Ruddlesden-Popper CoNdO4Sr (space group I4mm) by r²SCAN -> static permittivity 17.7
C24MgZr36 (space group R-3), no spin by r²SCAN -> volume 15.9 Å³ per atom
D011 Al3Ni by r²SCAN -> mean energy of a set of vacancies 1.38 eV
AsInO4 (space group Pbcn) by r²SCAN -> net moment 0.00 μB per atom